RuCo3 (space group Cmmm, No. 65) by MACE-MPA-0 (machine-learned potential) -> lowest zone-center optical phonon frequency (negative if imaginary) 91.85 cm-1